First-principles data

[r2SCAN-D4/SMD//B3LYP-D4] the aqueous cleavage of the Si-O bond of Si(OH)3-OB(OH)2 (a cluster model of borosilicate glass) by F⁻, 3 further explicit waters, etchant at 1 mol/L, associative path (remark: this method missed its lab check; the change with temperature is unreliable): lg(k/s⁻¹) per bond from Eyring theory at 80 °C and c(etchant) = 1 mol/L = 5.6
[r2SCAN-D4/SMD//B3LYP-D4] Si(OH)₃-NH₂ + 2 HF reaction in water (Si–N cleavage, silicon nitride cluster model), associative reaction path, 1 M etchant as a preformed complex, 3 added explicit waters (remark: this method missed its lab check; the change with temperature is unreliable; ωB97M-V's Si-N barriers are far below those from measured etch rates): log10 of the pseudo-first-order Eyring rate constant per bond in s⁻¹ at 80 °C and 1 mol/L preassociated etchant = 10.7
[ωB97M-V/C-PCM//B3LYP-D4] oxidation of the Ge–Ge bond in the germanium cluster model GeH(GeH₃)F–GeH₃ by HO₂⁻ in aqueous solution, microsolvated by 3 additional H2O, c(etchant) = 1 mol/L, oxidation in multiple steps (remark: this method missed its lab check; the change with temperature is unreliable; ωB97M-V's barriers for Ge and SiGe are far above those from measured etch rates): lg(k/s⁻¹) per bond from Eyring theory at 80 °C and c(etchant) = 1 mol/L = -0.3
[LC-ωPBE-D3(BJ)/SMD//B3LYP-D4] wet-etch step in which aqueous F⁻ with NH₄⁺ cleaves the Si-Si bond of SiH₂(SiH₃)-SiH₃ (cluster model of Si), associative reaction path, 1 M etchant as a preformed complex, 3 added explicit waters (remark: this method missed its lab check; the change with temperature is unreliable): log10 of the pseudo-first-order Eyring rate constant per bond in s⁻¹ at 80 °C and 1 mol/L preassociated etchant = -7.1
[ωB97M-V/C-PCM//B3LYP-D4] Si–Si bond-breaking reaction between OH⁻ and SiH(GeH₃)₂-SiH₃, a cluster model for SiGe, in water, associative pathway, 3 additional explicit waters, etchant concentration 1 mol/L (remark: this method missed its lab check; the change with temperature is unreliable): lg(k/s⁻¹) per bond from Eyring theory at 80 °C and c(etchant) = 1 mol/L = 3.9
[r2SCAN-D4/SMD//B3LYP-D4] oxidative reaction of H₂O₂ with the Ge–H bond of Ge(GeH₃)₂(SiH₃)–H (a molecular model of SiGe) in aqueous medium, single-step oxidation in 1 M etchant, 3 extra water molecules treated explicitly (remark: this method missed its lab check; the change with temperature is unreliable; B3LYP-D4 and ωB97M-V disagree, so the saddle may be misplaced; ωB97M-V's barriers for Ge and SiGe are far above those from measured etch rates): lg(k/s⁻¹) per bond from Eyring theory at 80 °C and c(etchant) = 1 mol/L = -0.9
[LC-ωPBE-D3(BJ)/SMD//B3LYP-D4] Si–Si bond scission by OH⁻ in water for the silicon model cluster SiH₂(OH)–SiH₂OH, associative pathway, 3 additional explicit waters, etchant concentration 1 mol/L (remark: this method missed its lab check; the change with temperature is unreliable): lg(k/s⁻¹) per bond from Eyring theory at 80 °C and c(etchant) = 1 mol/L = 3.8
[r2SCAN-D4/SMD//B3LYP-D4] reaction in which H₂O₂ in water oxidizes the germanium–silicon bond of the SiGe model cluster GeH₂(OH)-SiH₃, microsolvated by 3 additional H2O, c(etchant) = 1 mol/L, oxidation in multiple steps (remark: this method missed its lab check; the change with temperature is unreliable; ωB97M-V's barriers for Ge and SiGe are far above those from measured etch rates): lg(k/s⁻¹) per bond from Eyring theory at 80 °C and c(etchant) = 1 mol/L = 1.6